Within DFT (r2SCAN), Sr2MgCu3Sn4 (P-4m2) is found to have a states at Fermi level with spin-orbit coupling of 0.37 per eV per atom. Ti6CoTe2 (P-62m) was studied in DFT (r2SCAN), where its states at Fermi level with spin-orbit coupling equals 0.77 per eV per atom. Within DFT (r2SCAN), Hf3Pd4 (R-3) is found to have a states at Fermi level with spin-orbit coupling of 0.54 per eV per atom. Within DFT (r2SCAN), Hf5Co3 (P63/mcm) is found to have a states at Fermi level with spin-orbit coupling of 0.77 per eV per atom and a cohesive energy with spin-orbit coupling of 5.69 eV/atom. Hf3ZrSi4 (Pm) was studied in DFT (r2SCAN), where its states at Fermi level with spin-orbit coupling equals 0.18 per eV per atom and its cohesive energy with spin-orbit coupling equals 6.17 eV/atom. SrAu10Bi (Pmmm) was studied in DFT (r2SCAN), where its states at Fermi level with spin-orbit coupling equals 0.42 per eV per atom. Within DFT (r2SCAN), La4Sn2C (I4/mmm) is found to have a states at Fermi level with spin-orbit coupling of 0.13 per eV per atom. L12 ThIn3 was studied in DFT (r2SCAN), where its states at Fermi level with spin-orbit coupling equals 0.59 per eV per atom.